First-principles data

We ran LDA on a (001)-oriented KHSeO3 surface (space group P-1, triclinic) (11.7 Å thick) and found that its ionization potential is 5.6 eV.
We ran r2SCAN on a Mg_Eu^0 center in EuMg2Sb2 (space group P-3m1, trigonal) (supercell size: 30 atoms, reference: pure elements) and found that its formation energy is 2.4 eV.
We ran r2SCAN on a Mn_Co center in MoCoGa (space group F-43m, cubic) (1 out of 8) (remark: doubtful) and found that its substitution energy is 1.2 eV.
When a (001)-oriented MgInBr3 surface (space group Pnma, orthorhombic) (7.6 Å thick) is calculated with r2SCAN, the surface energy is 0.1 J/m2.
When an Ir_Nb center (site 1 of 3) in Nb5Si3 (space group Fmmm, orthorhombic) (1 out of 20) is calculated with rMS-RPBEl (remark: doubtful: it includes the strain energy of another functional's geometry), the substitution energy is 0.3 eV.
We ran HSE06 on CdSiN2 (space group I-42d, tetragonal) and found that its formation energy is -0.6 eV/atom.
We ran HSE06+D3 on In5GaTeSe5 (space group Cm, monoclinic) and found that its calculated smallest direct gap is 1.167 eV.
When a (11-20)-oriented Hf2AlN surface (space group R-3m, rhombohedral) (9.5 Å thick) is calculated with HISS, the work function is 3.3 eV.
We ran r2SCAN on a Tl_In center (4-fold site) in Sr2Zn4In3Ge (space group C222, orthorhombic) (1 out of 9) and found that its density of states within about 0.4 eV of the Fermi level is 0.361 states/eV per atom.
When Ru2Co5Cu5 (space group P3m1, trigonal) is calculated with PET-OMat-S (machine-learned potential), the elastic constant C44 is 61.34 GPa and the Poisson's ratio (Hill average) is 0.308.
When As substituting for P in CaIrNiP2 (space group I-4m2) (1 in 10) is calculated with HSE06, the substitution energy is 0.4 eV.
We ran r2SCAN+rVV10 on Hg substituting for Zn in stannite Cu2ZnSiTe4 (space group I-42m) (1 in 4) and found that its substitution energy is 0.7 eV.
When a two-dimensional (2D) nanosheet of AlPS4 (space group C2/m, monoclinic) (3 ML) is calculated with HSE06+D3, the cleavage energy is 0.2 J/m2.
When a Pt_Pd center (next to 2 Au and 10 Pd) in Pd7Au (space group Fm-3m, cubic) (1 out of 28) is calculated with HSE06, the substitution energy is 0.0 eV.
We ran r2SCAN on a (10-10)-oriented Ca2MgRh3 surface (space group P6_3/mmc, hexagonal) (9.5 Å thick) and found that its density of states within about 0.2 eV of the Fermi level is 0.673 states/eV per atom.
When a (11-20)-oriented Mg2Pb3S3Se2 surface (space group R3m, rhombohedral) (4.0 Å thick) is calculated with HISS+SOC (remark: doubtful: it includes the strain energy of another functional's geometry), the surface energy is 0.2 J/m2.
When a (10-11)-oriented hexagonal diamond Si surface (space group P6_3/mmc, hexagonal) (13.2 Å thick hydrogen-passivated film) is calculated with HSE06, the distance between the film's outermost nuclei other than H is 12.33 Å and the shortest distance between two atoms other than H is 2.318 Å.
We ran r2SCAN+rVV10 on a (100)-oriented CaPtGe surface (space group Imm2, orthorhombic) (10.8 Å thick) and found that its density of states within about 0.2 eV of the Fermi level is 0.385 states/eV per atom.
We ran PBEsol on a N_i^0 center in Ir3B2 (space group Fdd2, orthorhombic) (30-atom supercell) and found that its density of states within about 0.4 eV of the Fermi level is 0.501 states/eV per atom.
When the (001) surface of CaRu4Sn6 (space group I-42m) (9.8 Å film) is calculated with r2SCAN+SOC, the work function is 4.7 eV.
We ran r2SCAN on a neutral Sb vacancy (site 3 of 4) in Al7As3Sb4 (space group R3m) (42-atom cell) and found that its mean outward shift of the defect site's first shell of neighbours is -0.454 Å and its largest shift of a host atom is 0.681 Å.
When Zn4C4PN7 (space group P1) is calculated with BLYP (remark: doubtful: it includes the strain energy of another functional's geometry), the energy of mixing from ZnCN2 and ZnCP2 in the I-42d structure is 23.32 meV/atom.
We ran HSE06 on a P_Se center (3-fold site) in Pt4CuSe8 (space group R-3m, rhombohedral) (1 out of 16) and found that its substitution energy is 0.6 eV.
When Au3Cu (space group C2/m, monoclinic) is calculated with PBEsol, the density of states within about 0.4 eV of the Fermi level is 0.305 states/eV per atom.
When a (10-11)-oriented CaIr2O6 surface (space group P-31m, trigonal) (6.6 Å thick) is calculated with HSE06, the calculated band gap is 1.2 eV.
When the (110) surface of Co2Si (space group Pnma) (5.8 Å film) is calculated with HSE06 (remark: doubtful), the work function is 4.5 eV.
We ran PBEsol on a V_Pd^0 center in HoPdBi (space group F-43m, cubic) (24-atom supercell) and found that its mean outward shift of the defect site's first shell of neighbours is -0.063 Å and its largest shift of a host atom is 0.149 Å.
When MgSc3N (space group P1, triclinic) is calculated with r2SCAN, the lattice constant a is 3.216 Å, the lattice constant b is 5.595 Å and the lattice constant c is 10.72 Å.
We ran MACE-MPA-0 (machine-learned potential) on Mg2LaZn2Sn2 (space group R-3m, rhombohedral) and found that its volume is 23 Å³/atom.
When Be2Cu4Sn2PS7 (space group Cm) (far pair) is calculated with r2SCAN, the interaction energy of the pair (negative for attraction) is -0.006 eV.
When a V_Sc^0 center (12-fold site) in Sc5InAl2 (space group I4/mcm, tetragonal) (32-atom supercell) is calculated with PBEsol, the density of states within about 0.4 eV of the Fermi level is 1.121 states/eV per atom.
When a two-dimensional (2D) nanosheet of WReSe4 (space group Pmmn, orthorhombic) (1L nanosheet) is calculated with r2SCAN+D3(BJ), the calculated band gap is 0.0 eV.